Computed values

Compound & Space group & Theory & ΔH$_f$ [eV atom⁻¹] \\
\hline
ZrSc$_2$P$_2$ & P$\bar{3}$m1, #164 & rev-vdW-DF2 & -1.23 \\